crystal & case & functional & remark & Bader charge on Hf in the ground state [e] & Bader charge of Hf with the core hole (hole charge included) [e] \\
\hline
clean (001)-oriented monoclinic HfO₂ surface & surface Hf atom (bonded to 4 O, and to 2 F of the adsorbate; 0.8 Å below the adsorbate-free surface's top heavy atom) beside reacted SiF4 (split into F3Si (on Hf and O) and F (on Hf)), adsorption density 0.95 nm⁻² & r2SCAN on r2SCAN+rVV10 geometries & the surface is metastable, as it has a lower form; other products may be lower & 2.60 & 2.77 \\